1. 4H-carborundum, Ti_C defect, 4H crystal, +2 charged defects at 1E20 cm^-3, Ti relaxes away from the C h-site, interstitial-like with an adjacent vacancy, no scattering by free electrons or holes: HSE06 (partly with r2SCAN force constants) + T-matrix and Boltzmann transport (remark: the same calculation in r2SCAN missed its lab check on dopants that give free carriers; from a small supercell, whose images affect the defect strongly) mean phonon-defect scattering rate from the mass change alone (2 THz) 0.12 ns⁻¹, mean phonon-defect scattering rate from the mass change alone (3 THz) 0.72 ns⁻¹, mean phonon-defect scattering rate from the mass change alone (4 THz) 2.8 ns⁻¹, mean phonon-defect scattering rate from the mass change alone (6 THz) 29 ns⁻¹, mean phonon-defect scattering rate from the mass change alone (8 THz) 100 ns⁻¹, mean phonon-defect scattering rate from the mass change alone (12 THz) 39 ns⁻¹